DFT-HSE06 predicts that Sc on C's site in C in Fd-3m (charge 0, spin 1/2, about Cs symmetry, nucleus: C with 4 C at 1.52 to 1.55 Å, 2.25 Å from the atom with the most spin, mean of 2 alike) has an isotropic ¹³C hyperfine coupling constant of 21.8 MHz, an anisotropic ¹³C HFC A_aniso (A∥ = A_iso + 2A_aniso) of 2.87 MHz, a site spin magnetisation (Voronoi-cell integration) of 0.022 electrons, an atomic s spin population ρ_s (PAW sphere) of 0.003 electrons and a p-orbital spin population in the atom's PAW sphere of 0.013 electrons. DFT-HSE06 gives the Mg_Si–P_Si pair in 4H-CSi (4H polytype, charge 0, spin 1/2, on the quasi-cubic site of Si and the quasi-cubic site of Si, about C1 symmetry, nucleus: C with 3 Si at 1.85 to 1.87 Å and 1 Mg at 2.19 Å, with the most spin) an isotropic ¹³C hyperfine coupling constant of 48.1 MHz, an anisotropic ¹³C HFC A_aniso (A∥ = A_iso + 2A_aniso) of 52.2 MHz, a site spin magnetisation (Voronoi-cell integration) of 0.557 electrons, an atomic s spin population ρ_s (PAW sphere) of 0.017 electrons and a p-orbital spin population in the atom's PAW sphere of 0.294 electrons.